Simulation summary

| compound | method | remark | result |
|---|---|---|---|
| Ag diffusion in fcc Ir (bulk) | PBEsol | the same calculation in r2SCAN missed its lab check | relative energy of substitutional Ag, referenced to the most stable Ag state there 0.00 eV; excess energy of the Ag_Ir–V_Ir defect complex over the most favorable Ag state there 1.69 eV |
| Ag migration along the hcp Ru (11-21)[1-100] symmetric tilt GB | PBEsol | the same calculation in r2SCAN missed its lab check | relative energy of substitutional Ag, referenced to the most stable Ag state there 0.00 eV; excess energy of the Ag_Ru–V_Ru defect complex over the most favorable Ag state there 1.70 eV |